Simulation summary

reaction Ir(EtCp)(chd)* → Ir(cyclo[C(CHCH3)CHCHCHCH])(chd)* + H* on Ir(211) precovered with 1.6 (EtCp) per nm², 1.82 nm² cell, chd: 1,3-cyclohexadiene by rev-vdW-DF2 (remark: this method missed its lab check on clean surfaces' barriers; it binds differently on the clean surface; the clean surface's value is doubtful) -> change in transition-state energy from the clean surface, with both energies relative to the gas 2.42 eV
reaction HI* → H* + I* on Ru(0001) precovered with 1.9 (Cp) per nm², 1.59 nm² cell by optB88-vdW//rev-vdW-DF2 (remark: the same calculation in rev-vdW-DF2 missed its lab check on clean surfaces' barriers; the clean surface's value is doubtful; the clean surface's cell may differ in width) -> change in transition-state energy from the clean surface, with both energies relative to the gas 0.30 eV